Computed values

NaCaPd6 (P4/mmm) | r²SCAN | density: 8.90 g/cm³ | energy above competing phases: 103 meV/atom | cohesive energy: 3.74 eV/atom | states at Fermi level: 1.00 per eV per atom
Y32RhBi15Sb16 (Pm-3m) | r²SCAN | density: 6.84 g/cm³ | energy above competing phases: 28 meV/atom | cohesive energy: 4.54 eV/atom | states at Fermi level: 0.08 per eV per atom
Cr3Mn10Si5 (I4mm, #107) | r²SCAN | density: 6.10 g/cm³ | energy above competing phases: 72 meV/atom | cohesive energy: 3.89 eV/atom | states at Fermi level: 0.48 per eV per atom
Ba2LaCu4 (R-3m, #166) | r2SCAN+rVV10 | density: 5.60 g/cm³ | energy above competing phases: 12 meV/atom | cohesive energy: 3.69 eV/atom | states at Fermi level: 0.63 per eV per atom
CoO2 (Fd-3m) | r²SCAN | density: 4.98 g/cm³ | cohesive energy: 4.44 eV/atom | states at Fermi level: 0.66 per eV per atom
GaF3 (R-3c) | r2SCAN+rVV10 | density: 4.73 g/cm³ | energy above competing phases: -1034 meV/atom | cohesive energy: 4.37 eV/atom; vs experiment: density 4.47 g/cm³ (rhombohedral), cohesive energy 4.35 eV per atom (heats of formation)
(AsH3)(H2S)7(As4S4)4 (P1, #1) | r2SCAN+rVV10 | density: 2.82 g/cm³ | energy above competing phases: 25 meV/atom | cohesive energy: 2.99 eV/atom
CdAlSbSe (R3m, #160) | r2SCAN+rVV10 | density: 4.93 g/cm³ | energy above competing phases: -15 meV/atom | cohesive energy: 3.16 eV/atom
Ba3Ti14N21 (P3, #143) | r²SCAN | density: 4.64 g/cm³ | energy above competing phases: 32 meV/atom | cohesive energy: 6.13 eV/atom | states at Fermi level: 0.25 per eV per atom
pyrochlore Lu2Ti2O7 (Fd-3m) | r²SCAN | density: 7.41 g/cm³ | energy above competing phases: 19 meV/atom | cohesive energy: 7.04 eV/atom; vs experiment: density 7290 kg/m³, or 7.29 g/cm³
CaPdAl6 (P4/mmm) | r²SCAN | density: 3.32 g/cm³ | energy above competing phases: 18 meV/atom | cohesive energy: 3.88 eV/atom | states at Fermi level: 0.28 per eV per atom
CoPd7 (I4/mmm, #139) | r²SCAN | density: 11.43 g/cm³ | energy above competing phases: 11 meV/atom | cohesive energy: 4.19 eV/atom | states at Fermi level: 1.01 per eV per atom
RhIrP (F-43m, #216) | r²SCAN | density: 12.84 g/cm³ | energy above competing phases: -5 meV/atom | cohesive energy: 5.96 eV/atom | states at Fermi level: 0.27 per eV per atom
Hf2ZrC3 (Immm, #71) | r²SCAN | density: 10.56 g/cm³ | energy above competing phases: 4 meV/atom | cohesive energy: 7.93 eV/atom | states at Fermi level: 0.12 per eV per atom
V4WMo3O22 (Cc) | r²SCAN | density: 4.34 g/cm³ | energy above competing phases: 23 meV/atom | cohesive energy: 5.80 eV/atom
TiV2BC2 (Cmcm, #63) | r²SCAN | density: 5.42 g/cm³ | cohesive energy: 6.68 eV/atom | states at Fermi level: 0.648 per eV per atom